Calculated properties

Calculations on a Ga atom (bonded to 4 O; 3.26 Å from the defect) at an O vacancy holding one H (charge -1; as H on metal; the missing O was bonded to 2 In and 1 Ga; nearest metals Ga at 1.6 Å, In at 2.3 Å, Ga at 3.3 Å, In at 3.6 Å and In at 3.7 Å) in amorphous InGaZnO4 of low density (4.75 g/cm³) with HSE06 on r2SCAN geometries (remark: such values missed their lab check; a learned potential made the glass; metals trap two of the electrons, and in HSE06 such forms are almost never as stable as charge +1) yield a quadrupole interaction constant C_Q of the ⁷¹Ga nucleus of 14.6 MHz.